| Crystal | System | Method | Remark | Result |
|---|---|---|---|---|
| amorphous InGaZnO4 quenched at 270 K/ps | O atom (bonded to 1 In and 2 Ga; 2.94 Å from the defect) at an O vacancy holding one H (charge -1; as H on metal; the missing O was bonded to 2 In, 1 Ga and 1 Zn; nearest metals Zn at 1.8 Å, In at 1.8 Å, Ga at 1.9 Å, In at 2.7 Å and Ga at 3.3 Å) | HSE06 on r2SCAN geometries | such values missed their lab check; a learned potential made the glass; it may ionize in a larger cell; metals trap two of the electrons, and in HSE06 such forms are almost never as stable as charge +1; includes a lasting rearrangement of the glass | C_Q (e²qQ/h) of ¹⁷O 6.19 MHz |
| amorphous phase of In-Ga-Zn-O with 5:1:6 cation stoichiometry | O atom (bonded to 1 In, 1 Ga and 1 Zn; to 2 In, 1 Ga and 1 Zn without the defect; 2.53 Å from the defect) at an O vacancy (charge 0; the missing O was bonded to 2 In and 1 Ga; nearest metals Ga at 1.5 Å, In at 1.8 Å, Zn at 3.2 Å, In at 3.3 Å and Zn at 3.4 Å) | LAK on r2SCAN geometries | such values missed their lab check; a learned potential made the glass; includes a lasting rearrangement of the glass | C_Q (e²qQ/h) of ¹⁷O 4.26 MHz |
| amorphous phase of In-Ga-Zn-O with 2:1:1 cation stoichiometry | O atom (bonded to 3 In and 1 Zn at 1.93 to 2.21 Å), defect-free, melt-quenched sample 6 | LAK on r2SCAN geometries | such values missed their lab check; a learned potential made the glass; the sign means little, as η is near 1 | C_Q (e²qQ/h) of ¹⁷O -1.51 MHz |
| amorphous phase of In-Ga-Zn-O with 10:1:1 cation stoichiometry | O atom (bonded to 3 In and 1 Zn; 3.48 Å from the defect) at interstitial H (charge -1; as a hydroxyl; nearest metals In at 2.6 Å, In at 2.6 Å, In at 2.6 Å, In at 2.7 Å and In at 3.4 Å) | LAK on r2SCAN geometries | such values missed their lab check; a learned potential made the glass; it may ionize in a larger cell; metals trap two of the electrons, and in HSE06 such forms are almost never as stable as charge +1 | C_Q (e²qQ/h) of ¹⁷O 1.70 MHz |
| amorphous indium gallium oxide with an atomic In:Ga ratio of 3:1 | O atom (bonded to 2 In and 2 Ga; to 1 In and 2 Ga without the defect; 2.63 Å from the defect) at an O vacancy holding one H (charge -1; as H on metal; the missing O was bonded to 1 In and 2 Ga; nearest metals Ga at 1.7 Å, Ga at 1.9 Å, In at 2.0 Å, In at 3.2 Å and Ga at 3.2 Å) | HSE06 on r2SCAN geometries | such values missed their lab check; a learned potential made the glass; it may ionize in a larger cell; metals trap two of the electrons, and in HSE06 such forms are almost never as stable as charge +1 | C_Q (e²qQ/h) of ¹⁷O -2.36 MHz |
| amorphous phase of In-Ga-Zn-O with 1:1:4 cation stoichiometry | O atom (bonded to 4 Zn; 3.19 Å from the defect) at an O vacancy (charge 0; the missing O was bonded to 2 Ga and 1 Zn; nearest metals Ga at 1.4 Å, Ga at 1.6 Å, Zn at 1.7 Å, Ga at 3.1 Å and Ga at 3.5 Å) | HSE06 on r2SCAN geometries | such values missed their lab check; a learned potential made the glass | C_Q (e²qQ/h) of ¹⁷O -2.35 MHz |
| amorphous indium gallium oxide with an atomic In:Ga ratio of 1:2 | O atom (bonded to 3 In and 1 Ga; 3.35 Å from the defect) at an O vacancy (charge +2; the missing O was bonded to 2 In and 2 Ga; nearest metals In at 2.1 Å, Ga at 2.4 Å, Ga at 2.5 Å, In at 2.5 Å and Ga at 3.6 Å) | DFT-r2SCAN | such values missed their lab check; a learned potential made the glass; the sign means little, as η is near 1 | C_Q (e²qQ/h) of ¹⁷O 1.79 MHz; quadrupole asymmetry parameter η 0.96 |
| amorphous phase of In-Ga-Zn-O with 1:4:1 cation stoichiometry | O atom (bonded to 3 Ga and 1 Zn; 2.39 Å from the defect) at an O vacancy (charge 0; the missing O was bonded to 3 Ga; nearest metals Ga at 1.5 Å, Ga at 1.7 Å, Ga at 2.3 Å, Ga at 3.1 Å and Zn at 3.1 Å) | HSE06 on r2SCAN geometries | such values missed their lab check; a learned potential made the glass; the sign means little, as η is near 1 | C_Q (e²qQ/h) of ¹⁷O 3.35 MHz |
| amorphous phase of In-Ga-Zn-O with 1:3:2 cation stoichiometry | O atom (neighbours Ga at 1.84 Å (which has 4 O), Ga at 1.92 Å (3 O), In at 2.14 Å (5 O); 3.29 Å from the defect) at an O vacancy holding one H (charge -1; as H on metal; the missing O was bonded to 3 Ga; nearest metals Ga at 1.6 Å, Ga at 1.8 Å, Ga at 2.1 Å, Ga at 3.4 Å and Ga at 3.6 Å) | HSE06 on r2SCAN geometries | such values missed their lab check; a learned potential made the glass; metals trap two of the electrons, and in HSE06 such forms are almost never as stable as charge +1 | C_Q (e²qQ/h) of ¹⁷O 4.10 MHz; quadrupole asymmetry parameter η 0.42 |
| amorphous gallium zinc oxide with an atomic Ga:Zn ratio of 1:1 | O atom (bonded to 2 Ga and 1 Zn; 3.01 Å from the defect) at interstitial H (charge -1; as H on metal; nearest metals Zn at 1.7 Å, Zn at 1.8 Å, Ga at 2.5 Å, Zn at 3.1 Å and Ga at 3.3 Å) | DFT-r2SCAN | such values missed their lab check; a learned potential made the glass; usually not the lowest form at this charge | C_Q (e²qQ/h) of ¹⁷O 5.85 MHz; quadrupole asymmetry parameter η 0.29 |
| amorphous phase of In-Ga-Zn-O with 4:1:1 cation stoichiometry | O atom (neighbours In at 2.06 Å (which has 5 O), In at 2.08 Å (6 O), In at 2.12 Å (6 O); 2.97 Å from the defect) at an O vacancy holding one H (charge -1; as H on metal; the missing O was bonded to 3 In and 1 Zn; nearest metals Zn at 1.6 Å, In at 2.1 Å, In at 2.2 Å, In at 3.6 Å and In at 3.7 Å) | DFT-r2SCAN | such values missed their lab check; a learned potential made the glass; it may ionize in a larger cell; metals trap two of the electrons, and in HSE06 such forms are almost never as stable as charge +1; includes a lasting rearrangement of the glass | C_Q (e²qQ/h) of ¹⁷O 3.84 MHz; quadrupole asymmetry parameter η 0.82 |
| amorphous Ga-Zn oxide (Ga:Zn = 5:1) | O atom (bonded to 3 Ga; 2.98 Å from the defect) at an O vacancy holding one H (charge -1; as H on metal; the missing O was bonded to 3 Ga; nearest metals Ga at 1.6 Å, Ga at 1.8 Å, Ga at 2.1 Å, Ga at 3.4 Å and Ga at 3.4 Å) | DFT-r2SCAN | such values missed their lab check; a learned potential made the glass; metals trap two of the electrons, and in HSE06 such forms are almost never as stable as charge +1 | C_Q (e²qQ/h) of ¹⁷O 6.08 MHz; quadrupole asymmetry parameter η 0.26 |